Computed values

Cl(ads) on the (Al,Co)-terminated (110) face of CoAl, 1.5 Cl atoms per nm², energetically preferred site; rev-vdW-DF2 (remark: this method missed its lab check on pure metals); E_ads(Cl) with μ_Cl = E(HCl, g) − ½ E(H2, g), negative if exothermic -1.53 eV
gas-phase ligand exchange WH2Cp2 + AlI3 → WHCp2I + AlHI2; ωB97X-D3(BJ); entropy of activation at 298 K with respect to the free reactants (singlet channel, 1 bar standard state) -188.0 J/(mol K); zero-point energy of the singlet transition state relative to the separated reactants 1.1 kJ/mol
Cu-decorated Σ3(112)/[1-10] STGB in fcc-Rh, substitutional at Rh site, 1.41 solute atoms/nm²; r2SCAN + Landauer transport (remark: this method missed its lab check on pure metals' clean boundaries; may not be converged); RA_doped − RA_clean 0.031 fΩ m²; areal resistance 0.399 fΩ m²; mean electron reflectivity 48.0 %; Landauer–Büttiker conductance per unit area 1.203 ×10¹⁵ S/m²
amorphous indium gallium oxide with an atomic In:Ga ratio of 1:2, O atom (bonded to 3 Ga; 3.01 Å from the defect) at an O vacancy holding two H (charge +2; as one H on metal and a hydroxyl; the missing O was bonded to 2 In and 1 Ga; nearest metals Ga at 1.9 Å, In at 2.3 Å, In at 2.4 Å, In at 3.4 Å and Ga at 3.5 Å); r2SCAN meta-GGA (remark: not checked against measurements; a learned potential made the glass; includes a lasting rearrangement of the glass; without the cell's charged background, about 0.2 eV higher per unit of positive charge; with the core hole its sign may differ); O 1s binding energy shift in the initial-state approximation, relative to the O mean in the pristine film -0.21 eV; O 1s BE shift (initial state only, same atom, defective minus pristine) -0.05 eV